Mg<sub>3</sub>Ga<sub>4</sub>O<sub>9</sub> in C2/m was studied in r2SCAN meta-GGA, where its atomic volume equals 10.2 Å^3/atom.
K2LiPtF5 in P4/mmm was studied in r2SCAN+rVV10, where its ΔE<sub>f</sub> equals -2.51 eV atom⁻¹.
CaNbO3 in P-1 was studied in r2SCAN meta-GGA, where its magnetic moment equals 0.00 μB per atom.
Within r2SCAN+rVV10, Rb<sub>2</sub>Ca<sub>3</sub>Si<sub>4</sub>Te<sub>4</sub>O<sub>24</sub> in R-3 is found to have a mass density of 4.69 g/cm3, a decomposition energy (negative if stable) of 38 meV/atom and a cohesive energy (E<sub>coh</sub>) of 5.11 eV atom⁻¹.
When Fe2O3 (R-3c) is measured, the cohesive energy is 2403.8 kJ/mol (atomization enthalpy from thermochemical formation enthalpies). Within the RPA on formation and cohesion (on r2SCAN's orbitals), ferric oxide in C2/m is found to have a cohesive energy E<sub>coh</sub> from ACFDT-RPA of 4.82 eV atom⁻¹.
Within r2SCAN+rVV10, Pb<sub>21</sub>V<sub>7</sub>O<sub>27</sub>(PO<sub>4</sub>)<sub>7</sub>Te in R3 is found to have an atomic volume of 14.7 Å^3/atom.
RhIn<sub>2</sub> in Cmcm was studied in r2SCAN meta-GGA, where its atomic volume equals 20.3 Å^3/atom.
Within HSE06 hybrid DFT, CaGaTaO<sub>5</sub> in C2/c is found to have an atomic volume of 13.1 Å^3/atom.
The Zn<sub>Cu</sub> defect in Cs<sub>2</sub>CuVSe<sub>4</sub> in Fddd was studied in the study of a defect (r2SCAN+rVV10, against HSE06's band edges), where its defect formation energy (DFE) with E<sub>F</sub> at the center of the band gap, under defect-favoring growth conditions equals 0.44 eV.
NiAlGe in F-43m was studied in r2SCAN meta-GGA, where its atomic volume equals 14.6 Å^3/atom.
Al<sub>3</sub>UMo<sub>4</sub>O<sub>20</sub> in P-1 was studied in r2SCAN+U (remark: the magnetic order is undecided), where its maximum local magnetic moment equals 0.71 μB, its magnetization equals 0.03 T and its energy change from FM to the most stable non-FM ordering equals 0.0 meV per magnetic atom.
Lu<sub>2</sub>MgHfO<sub>6</sub> in P2<sub>1</sub>/c was studied in r2SCAN, of the electrons alone, at long wavelengths, where its birefringence equals 0.056 and its refractive index (RI) equals 2.013.
The (010) surface of ZnBeO2 in Pna21 was studied in r2SCAN meta-GGA, where its specific surface energy equals 1.29 J/m^2.
Within r2SCAN+rVV10, the (0001) surface of NaSnP in R-3m (remark: may be polar) is found to have a specific surface energy of 0.85 J/m^2.
Bi<sub>6</sub>Te<sub>2</sub>S in P-3m1 was studied in r2SCAN+rVV10, where its compression modulus equals 34 GPa.
The (114) surface of Mn5Ga2Al in I4/mmm was studied in RPBE, where its H adsorption energy (RPBE) equals -0.61 eV, its N adsorption energy (RPBE) equals -0.89 eV and its difference in energy of adsorption (H minus N) at the GGA-RPBE level equals 0.28 eV.